Simulation summary

- θ-aluminum(III) oxide, H interstitial defect complexed with an Al monovacancy (H$_{i}$–V$_{Al}$), charge +1, spin 3/2, on the Al site with 4 O at a mean 1.77 Å, about Cs symmetry, nucleus: O with 3 Al at 1.80 to 1.94 Å, 3.0 Å from the atom with the most spin, mean of 2 alike: HSE principal ¹⁷O hyperfine value (smallest in size) 12.1 MHz, principal ¹⁷O hyperfine value (middle in size) 12.6 MHz, principal ¹⁷O hyperfine value (largest in size) -66.8 MHz, core-polarization part of the isotropic ¹⁷O hyperfine coupling 22.4 MHz
- hafnium(IV) oxide (HfO$_{2}$) [Pca2$_{1}$], Si replacing Hf complexed with C replacing O (SiHf–CO), charge +1, spin 1/2, on the O site with 4 Hf at a mean 2.18 Å, about C1 symmetry, nucleus: O with 3 Hf at 2.07 to 2.13 Å, 2.67 Å from the atom with the most spin: HSE (remark: the electron may be partly the host's own) principal ¹⁷O hyperfine value (smallest in size) -16.1 MHz, principal ¹⁷O hyperfine value (middle in size) -16.3 MHz, principal ¹⁷O hyperfine value (largest in size) -31.0 MHz, core-polarization part of the isotropic ¹⁷O hyperfine coupling 3.65 MHz